Simulation summary

At the HSE06 hybrid DFT level, MgSn$_2$O$_5$ [Cmcm, No. 63] shows a calculated least direct gap of 3.82 eV and a calculated band gap with spin-orbit coupling of 3.65 eV.
At the HSE06+D3 level, Cs2Te [Pnma] shows a calculated least direct gap of 2.79 eV, a density of 4.75 g/cm³ and an energy above competing phases of -157 meV/atom.